First-principles data

DD-r2SCANH predicts that neutral V_Te (next to 1 Cd, 1 Hg and 2 Mg) in Mg2Cd2HgTe5 in C2, #5 (30-atom simulation cell) has a calculated widest DOS gap near the Fermi level E_F of 2.551 eV and a calculated occupied-unoccupied gap of 2.551 eV.
SG4 predicts that the (001) surface of Pd8Al in I4/mmm (5.8 Å film) has an electron work function of 4.86 eV.
DFT (r2SCAN) predicts that the (1 1 0) facet of Ir2Co in I4/mmm, #139 (9.4 Å thick film) has an E_surf of 2.97 J/m².
DFT (r2SCAN) gives a neutral Ga vacancy (site 3 of 4) in Ga4AlP2As3 in P1 (30-atom cell, from the pure elements) an E_f of 4.31 eV.
MACE-MPA-0 (machine-learned potential) gives Co4Zn4Sn2SiGe in Imm2, #44 a B_0 of 115 GPa.
hybrid DFT (HSE06) predicts that neutral V_S (next to 6 Ti) in ZrTi3C2S2 in P3m1, #156 (pure-element reservoirs, 32-atom supercell) (remark: doubtful: it includes the strain energy of another functional's geometry) has an E_f of 3.90 eV.
DFT (PBEsol) gives NaLaSe2 in R-3m, #166 a calculated E_g^dir of 2.582 eV.
hybrid DFT (HSE06) predicts that Cl_C in rhombohedral nickel carbide (25% Cl doping) has a N(E) within ~0.4 eV of E_F of 0.348 states/eV per atom.
r2SCAN+rVV10 predicts that W_Sb in lithium thioantimonate in I-42m, #121 (on 1 of 8 sublattice sites) has a ΔE_sub of -0.26 eV.
r2SCAN+rVV10 predicts that B substituting for Cu in SrCu2O2 in I41/amd (25% B) (remark: doubtful: the cell's symmetry or starting geometry may have kept it from a lower structure) has a calculated occupied-unoccupied gap of 0.000 eV.
MACE-MPA-0 (machine-learned potential) predicts that Co_Fe in Ru2FeAl in R-3m, #166 (on 1 of 8 sublattice sites) has a ΔE_sub of 0.58 eV.
DFT (r2SCAN) gives a neutral V vacancy in CaV2Ga4 in I4/mmm (28-atom cell) (remark: doubtful: the cells may be in different spin or electronic states, so their differences needn't come from the stated change) a N(E) within ~0.4 eV of E_F of 0.331 states/eV per atom, a spin polarisation in the vicinity of the Fermi level of -3.28 %, a total spin moment m_s of the cell of 3.793 μ_B and a largest atomic spin magnetic moment of 2.288 μ_B.
DFT (PBEsol) predicts that the (1 1 0) facet of Zr2PdAl in P4/mmm, #123 (8.5 Å thick film) has a N(E) within ~0.2 eV of E_F of 1.017 states/eV per atom.
DFT (r2SCAN) gives Ir substituting for V in D022 VPt3 in I4/mmm (20% Ir) a cell length a of 3.872 Å, a unit-cell parameter c of 7.896 Å, a ⟨d_NN⟩ (dopant site, 12-fold coordination) of 2.770 Å and an atomic volume change ΔΩ/Ω_0 of 0.453 %.
SevenNet-0 (machine-learned potential) predicts that the (0 0 1) facet of Pb3SeTe2 in Immm, #71 (20.1 Å thick film) has an E_surf of 0.21 J/m².
r2SCAN+D4 gives the (11-20) facet of CaMg2PBi in P3m1, #156 (4.5 Å thick film) an electron affinity χ of 2.91 eV.
SevenNet-l3i5+D3(BJ) (machine-learned potential) gives Rb4KF5 in I4/mmm, #139 a second-order elastic constant C44 of 10.50 GPa, a Voigt-Reuss-Hill Poisson ratio ν_VRH of 0.268, an isotropic aggregate V_P of 3.595 km/s, a v_t (polycrystal) of 2.025 km/s and a Debye characteristic temperature from elastic data of 239.2 K.
hybrid DFT (HSE06) gives Ag_Pb (site 1 of 2) in Pb2ZrNbO6 in R3m, #160 (on 1 of 8 sublattice sites) a N(E) within ~0.4 eV of E_F of 0.222 states/eV per atom.
rev-vdW-DF2 predicts that a 2D slab of SiAsS in P-1, #2 (2L) has an electron effective mass of 0.29 mₑ.
Experiment gives SiC (4H, P63mc) a work function of 4.5 eV. DFT (r2SCAN) gives the (0 1 0) facet of silicon carbide in Amm2, #38 (12.6 Å thick film) an electron work function of 4.32 eV.
GAM gives the (010) surface of Sr4SbBr5 in C2/m (9.2 Å film) (remark: doubtful: it includes the strain energy of another functional's geometry) an E_surf of 0.34 J/m².
r2SCAN+D3(BJ) predicts that Mg3Y3IrPt2 in P-62m, #189 has a heat of formation of -0.91 eV atom⁻¹.
DFT (LDA) predicts that a neutral Ga-on-Al antisite (next to 4 N) in Ga6Al2N5As3 in P1 (32-atom cell) has a N(E) within ~0.4 eV of E_F of 0.061 states/eV per atom.
r2SCAN+D3(BJ) gives BiPTe3 in C2/m, #12 a cell volume per atom of 31.3 A^3/atom.
DFT (r2SCAN) predicts that Bi_Nb in L21 NbRu2Al (on 1 of 8 sublattice sites) has a cell length a of 6.174 Å, a ⟨d_NN⟩ (dopant site, 8-fold coordination) of 2.702 Å and an atomic volume change ΔΩ/Ω_0 of 0.957 %.
vdW-DF2 predicts that the (1 0 0) facet of SrNi2Si2N in I4/mmm, #139 (5.7 Å thick film) has a calculated E_g of 0.00 eV.
DFT (PBEsol) gives Ir_W (site 2 of 2) in γ-tungsten trioxide (on 1 of 8 sublattice sites) a cell length a of 7.527 Å, a length of lattice vector b of 7.562 Å, a unit-cell parameter c of 10.67 Å, a ⟨d_NN⟩ (dopant site, 6-fold coordination) of 1.890 Å and an atomic volume change ΔΩ/Ω_0 of -1.412 %.
hybrid DFT (HSE06) gives the (11-20) surface of LaScNi2Ga2 in P-3m1 (8.5 Å film) a calculated E_g of 0.00 eV.
hybrid DFT (HSE06) predicts that WVO4 in I41md has a N(E) within ~0.4 eV of E_F of 0.277 states/eV per atom, a G_Hill of 130.1 GPa, an isotropic Young's modulus in the Voigt–Reuss–Hill (VRH) scheme of 336.5 GPa, a second-order elastic constant C11 of 554.5 GPa, a second-order elastic constant C12 of 121.5 GPa and a second-order elastic constant C13 of 170.1 GPa.
mBEEF predicts that the (1 1 0) facet of TiMnIrZn in F-43m, #216 (4.2 Å thick film) (remark: doubtful: it includes the strain energy of another functional's geometry) has an E_surf of 1.70 J/m².
DFT (r2SCAN) gives Rb2Pt3S4 in Fmmm, #69 a heat of formation of -0.87 eV atom⁻¹.
DFT (PBEsol) predicts that Cs2KRbIn4O4 in P1, #1 has an electron effective mass of 0.43 mₑ.